Computed values

ωB97X-D3(BJ) gives the ligand-exchange pathway from MoF5 + SiH2Cl2 to MoHF4 + SiHCl2F in the gas phase a Mo-F distance (reacting bond in the first reactant) of 1.81 Å, a Mo-F Mayer bond order (reacting bond in the first reactant) of 0.96, a Hirshfeld charge on the Mo in the first reactant of 1.08 e, a Si-H distance (reacting bond in the second reactant) of 1.47 Å, a Si-H Mayer bond order (reacting bond in the second reactant) of 0.94 and a Hirshfeld charge on the Si in the second reactant of 0.35 e.
ωB97X-D3(BJ) gives the ligand-exchange pathway from MoF5 + BCl3 to MoClF4 + BCl2F in the gas phase a Mo-F distance (reacting bond in the first reactant) of 1.81 Å, a Mo-F Mayer bond order (reacting bond in the first reactant) of 0.96, a Hirshfeld charge on the Mo in the first reactant of 1.08 e, a B-Cl distance (reacting bond in the second reactant) of 1.74 Å, a B-Cl Mayer bond order (reacting bond in the second reactant) of 1.33 and a Hirshfeld charge on the B in the second reactant of 0.16 e.
ωB97X-D3(BJ) gives the entrance-channel complex of gas-phase protonolysis, MoOF4 + (CH3)3CNH2 → MoO((CH3)3CNH)F3 + HF (multiplicity = 1) a Mo-F distance (bond that the reaction breaks) of 1.85 Å, a Mo-F Mayer bond order (bond that the reaction breaks) of 0.90, a H-N distance (bond that the reaction breaks) of 1.02 Å, a H-N Mayer bond order (bond that the reaction breaks) of 0.96, a Mo-N distance (bond that the reaction forms) of 2.42 Å and a Mo-N Mayer bond order (bond that the reaction forms) of 0.36.